DFT results

According to r2SCAN meta-GGA, the (100) surface of Ta2VSi2 in P4/mbm (6.4 Å film) has a work function of 4.42 eV.
At the GGA-PBEsol level, MgLaRhGe₂ in I-4m2 (remark: without LO-TO splitting) shows a highest Γ-point phonon frequency of 308 cm^-1.
At the r2SCAN meta-GGA level, RbNaPb₂As₂(11-20) in P3m1 (4.3 Å film) shows a conduction band minimum below the vacuum level of 2.04 eV.
According to GAM, Zr_Na× in Na₂ZrF₆ in P-31m (27-atom cell) has a calculated largest gap near E_F of 6.221 eV and a calculated energy gap between occupied and unoccupied states of 0.025 eV.
According to r2SCAN+D3(BJ), ordered GaTe₀.₇₅S₀.₂₅ in P-3m1 has an a of 3.961 angstrom and a cell parameter along the c axis of 33.14 angstrom.
According to GGA-PBEsol, Ag5Pd3Al in Imm2 has a V/N of 15.6 Å^3/atom.
At the r2SCAN meta-GGA level, Ta₄SiC₂ in Cmcm shows an a of 3.283 angstrom, a lattice parameter b of 10.39 angstrom and a cell parameter along the c axis of 11.02 angstrom.
According to HSE06 hybrid DFT, a neutral Ba vacancy (site 2 of 2) in Ba3Sc2NbO9 in P-3m1 (30-atom cell, from the pure elements) (remark: doubtful: it includes the strain energy of another functional's geometry) has a defect formation enthalpy ΔH_f of 10.84 eV.